Q: What does DFT-r2SCAN give for an O atom (bonded to 1 In and 2 Ga; 2.90 Å from the defect) at an O vacancy (charge +2; the missing O was bonded to 2 In and 1 Ga; nearest metals In at 2.2 Å, Ga at 2.3 Å, In at 2.4 Å, In at 3.3 Å and Ga at 3.6 Å) in amorphous InGaZnO4 of low density (5.53 g/cm³) (remark: such values missed their lab check; a learned potential made the glass)?
A: The quadrupole coupling C_Q of ¹⁷O is 5.82 MHz and the field-gradient asymmetry η is 0.40.